The oxygen–molybdenum complex (O_i–Mo_In) in c-indium oxide (charge state 0, C1 symmetry) was studied in PBEsol at r2SCAN's lattice, where its d(O–Mo) at the defect equals 1.811 angstrom.